Formula	Symmetry	Theory	E_onset (direct absorption, α = 1/μm) [eV]	Calculated absorption edge offset above Eg [eV]	E_onset (direct absorption, α = 10/μm) [eV]	589 nm absorption coefficient due to k-conserving transitions [per μm]	Ideal PCE at 0.5 μm absorber thickness (direct transitions only) [%]
MgCoMn3O8	C2/m	r2SCAN+U shifted to the HSE06 gap	3.43	0.62	4.18	0.00	1.3
K₄MgH₆	P4/mnc	r2SCAN shifted to the HSE06 gap	4.08	0.68	4.84	0.00	0.1
CaIn₂CrF₆	Pmmn	r2SCAN+U shifted to the HSE06 gap	3.43	0.33	4.83	0.00	1.6
C₁₈H₂₂MgO₁₄	P1̄	r2SCAN+rVV10 shifted to the HSE06 gap	4.31	0.13	4.37	0.00	0.0